Computed values

transition-state theory on HSE06-D3(BJ)//r²SCAN+rVV10 predicts that the etch step (*O)SiF3 + CH3F(g) → *OCH3 + SiF4(g) (CH3F breaking the last Si-O back bond; once the site has reacted with 2 HF) on α-cristobalite SiO2(101) with an F coverage of 4.9 nm⁻² (1.63 nm² cell) (remark: r2SCAN+rVV10 missed its lab check on barriers) has a log10 of the rate per empty site in s⁻¹ for gas-phase reactant at 1 Torr crossing the barrier at 25 °C of -44.9, a log10 of the rate per empty site in s⁻¹ for gas-phase reactant at 1 Torr crossing the barrier at 250 °C of -25.1, a log10 of the rate per empty site in s⁻¹ for gas-phase reactant at 1 Torr crossing the barrier at 600 °C of -14.3, a log10 of the unimolecular rate constant in s⁻¹ at 25 °C, adsorbed state to transition state of -39.6, a log10 of the unimolecular rate constant in s⁻¹ at 250 °C, adsorbed state to transition state of -17.7 and a log10 of the unimolecular rate constant in s⁻¹ at 600 °C, adsorbed state to transition state of -6.0.
transition-state theory on rev-vdW-DF2//r²SCAN+rVV10 gives the etch step (*Ge)(*GeCl)(*Si)SiCl + HCl(g) → (*Ge)(*Si)SiCl2 + *GeHCl (HCl breaking the Si-Ge dimer bond) on Si0.5Ge0.5(100)-(2×1), with one Cl on each dimer atom (1.22 nm² cell) (remark: r2SCAN+rVV10 missed its lab check on barriers; one random arrangement of the alloy) a log10 of the rate per empty site in s⁻¹ for gas-phase reactant at 1 Torr crossing the barrier at 25 °C of -20.6, a log10 of the rate per empty site in s⁻¹ for gas-phase reactant at 1 Torr crossing the barrier at 250 °C of -10.5, a log10 of the rate per empty site in s⁻¹ for gas-phase reactant at 1 Torr crossing the barrier at 600 °C of -5.0 and a log10 of the unimolecular rate constant in s⁻¹ at 25 °C, adsorbed state to transition state of -13.7.